Calculated properties

At the r2SCAN meta-GGA level, a tetragonal Ir2Ni(110) slab [I4/mmm, #139] (thickness t = 9.5 Å) shows a density of states within about 0.2 eV of the Fermi level of 1.103 states/eV per atom.
According to r2SCAN meta-GGA, an orthorhombic CaIrInGa2Al(001) slab [Pmma, #51] (thickness t = 21.3 Å) has a density of states within about 0.2 eV of the Fermi level of 0.369 states/eV per atom.
At the rVV10 level, a 2D sheet of monoclinic MnCoO4 [C2/m, #12] (number of layers: 2) (remark: doubtful) shows a density of states within about 0.2 eV of the Fermi level of 0.447 states/eV per atom, a spin polarisation near the Fermi level of 96.67 % and a largest spin moment on one atom of 2.496 μB.
At the DFT (PBEsol) level, the (11-20) surface of AgCu3Al2 [P3m1] (4.1 Å film) shows a density of states within about 0.2 eV of the Fermi level of 0.525 states/eV per atom.
According to r2SCAN meta-GGA, a (001)-cut slab of Ba3Pd3Cu (~15 Å thick, indexed on the ordered crystal's axes) has a density of states within about 0.2 eV of the Fermi level of 0.318 states/eV per atom.
At the HSE06+D3(BJ) level, a sheet of ScHCl [R-3m] (3 layers) shows a density of states within about 0.2 eV of the Fermi level of 0.156 states/eV per atom.
At the r2SCAN meta-GGA level, tetragonal Ba5Mg4Ga [P4/mmm, #123] (remark: doubtful) shows a density of states within about 0.2 eV of the Fermi level of 0.753 states/eV per atom.
According to r2SCAN meta-GGA, the (110) surface of Sr3MgIn2 [P4/mmm] (8.6 Å film) has a density of states within about 0.2 eV of the Fermi level of 0.944 states/eV per atom.